DFT results

| formula | case | functional | remark | log10 of the rate of crossing the barrier in s⁻¹ (from the gas at 1 Torr, per free site, 100 °C) | log10 of the rate of crossing the barrier in s⁻¹ (from the gas at 1 Torr, per free site, 200 °C) | log10 of the rate of crossing the barrier in s⁻¹ (from the gas at 1 Torr, per free site, 300 °C) | log10 of the rate of crossing the barrier in s⁻¹ (from the gas at 1 Torr, per free site, 400 °C) | log10 of the rate constant of crossing the barrier in s⁻¹ (from the adsorbed state, 100 °C) | log10 of the rate constant of crossing the barrier in s⁻¹ (from the adsorbed state, 200 °C) |
|---|---|---|---|---|---|---|---|---|---|
| (101)-oriented alpha-cristobalite SiO2 with a silanol number of 4.9 OH/nm2 (all single silanols) | reaction O-GaMe2* + NH2 → O-GaMe(CH2)* + NH3 (hydrogen abstraction by a radical; following O-H* + GaMe3 → O-GaMe2* + CH4; the grafted Ga is bonded to one O and one OH of the surface), cell area 1.63 nm² | transition-state theory on rev-vdW-DF2//r2SCAN+rVV10 | not checked against measurements; a lower path may exist; depends by tenths of an eV on whether the radical is hydrogen-bonded; depends on whether the radical takes a hydrogen bond | 3.4 | 3.2 | 3.2 | 3.2 | 7.1 | 8.2 |